Calculated properties

[HSE06] wurtzite aluminium nitride (P63mc, #186), Al-site Ge adjacent to Al-site Hf (Ge_Al–Hf_Al), charge +1, spin 1/2, about C1 symmetry, nucleus: N with 2 Al at 1.87 to 1.88 Å, 1 Ge at 1.94 Å and 1 Hf at 2.05 Å, 1.94 Å from the atom with the most spin (remark: this charge is never the stable one; the sign means little, as η is near 1): CQ(¹⁴N) = 1.72 MHz, quadrupole asymmetry parameter = 0.96
[HSE06] BN (F-43m), Mg on B's site next to interstitial H, charge -1, spin 1/2, about C3v symmetry, nucleus: N with 4 B at 1.56 to 1.59 Å, 3.14 Å from the atom with the most spin, mean of 3 alike (remark: this charge is never the stable one; the sign means little, as η is near 1): CQ(¹⁴N) = 0.14 MHz, quadrupole asymmetry parameter = 0.94
[HSE06] beta-trisilicon tetranitride, Si-site vanadium, charge -1, spin 1, about Cs symmetry, nucleus: N with 2 Si at 1.69 Å and 1 V at 1.94 Å, 1.94 Å from the atom with the most spin (remark: the sign means little, as η is near 1): CQ(¹⁴N) = -1.41 MHz, quadrupole asymmetry parameter = 0.95